Computed values

Ru2CuZn9 in P4/mmm, No. 123, neutral Ru-on-Zn antisite (Ru_{Zn}) (site 4 of 4), 48-atom cell, from the pure elements
functional: PET-MAD-S 1.6 (machine-learned potential)
formation enthalpy: 0.42 eV

Zn3GeSb4 in I-42m, No. 121, neutral Sb-on-Zn antisite (Sb_{Zn}) (site 1 of 2), 32-atom cell, from the pure elements
functional: HSE06
remark: doubtful: it includes the strain energy of another functional's geometry
formation enthalpy: -0.48 eV

Zn4HfSnO8 in P2/m, No. 10, neutral vacancy on the O sublattice (V_{O}) (next to 2 Hf and 2 Zn), 28-atom cell, from the pure elements
functional: PBEsol
formation enthalpy: 5.15 eV

LaY2Cu2Al7 in C2/m, neutral La-on-Y antisite, 36-atom cell, from the pure elements
functional: HSE06
remark: doubtful: it includes the strain energy of another functional's geometry
formation enthalpy: 0.36 eV

TiMo2SiC4 in P3m1, No. 156, neutral O interstitial (O_{i}), 32-atom cell, from the pure elements
functional: LDA
remark: doubtful: it includes the strain energy of another functional's geometry
formation enthalpy: -2.23 eV

WTi8CrC10 in C2/m, No. 12, neutral W-on-Ti antisite (W_{Ti}) (site 2 of 4), 40-atom cell, from the pure elements
functional: PBEsol
remark: doubtful
formation enthalpy: 1.00 eV

InGa4AlSb6 in P2, No. 3, neutral vacancy on the Sb sublattice (V_{Sb}) (next to 1 Al, 2 Ga and 1 In), 24-atom cell, from the pure elements
functional: PET-OMAD-S (machine-learned potential)
formation enthalpy: 2.45 eV

MgCd2Hg2S5 in Imm2, neutral Cd vacancy (site 2 of 2), 30-atom cell, from the pure elements
functional: r2SCAN+D4
remark: doubtful: it includes the strain energy of another functional's geometry
formation enthalpy: 4.51 eV

CaTaGe in P4/nmm, No. 129, neutral vacancy on the Ta sublattice (V_{Ta}), 24-atom cell, from the pure elements
functional: PBEsol
formation enthalpy: 2.76 eV

Pt3Cu2 in P4/m, neutral Pt vacancy (next to 6 Cu and 6 Pt), 30-atom cell, Pt-rich
functional: r2SCAN+SOC
remark: doubtful: it includes the strain energy of another functional's geometry
formation enthalpy: 1.34 eV

Co2Ni2Si3Ge5 in Cm, neutral Ge vacancy (next to 2 Co, 2 Ge, 2 Ni and 5 Si), 36-atom cell, from the pure elements
functional: PBEsol
formation enthalpy: 1.64 eV

Hf2ZrTiSe8 in P3m1, No. 156, neutral vacancy on the Se sublattice (V_{Se}) (site 1 of 8), 36-atom cell, from the pure elements
functional: r2SCAN+D3(BJ)
formation enthalpy: 4.06 eV

K2B2S7 in P-1, No. 2, neutral vacancy on the K sublattice (V_{K}), 44-atom cell, from the pure elements
functional: LDA
remark: doubtful: it includes the strain energy of another functional's geometry
formation enthalpy: 3.84 eV

TiTaCo2 in P4/mmm, No. 123, neutral vacancy on the Ta sublattice (V_{Ta}), 32-atom cell, from the pure elements
functional: r2SCAN
formation enthalpy: 3.00 eV

K2Li2PbO4 in C2/m, No. 12, neutral vacancy on the K sublattice (V_{K}), 27-atom cell, from the pure elements
functional: AM05
remark: doubtful: it includes the strain energy of another functional's geometry
formation enthalpy: 3.60 eV

Pt3Ni5GeSi3 in Pm, No. 6, neutral Ge-on-Si antisite (Ge_{Si}) (next to 6 Ni and 3 Pt), 24-atom cell, from the pure elements
functional: PBEsol
formation enthalpy: 0.80 eV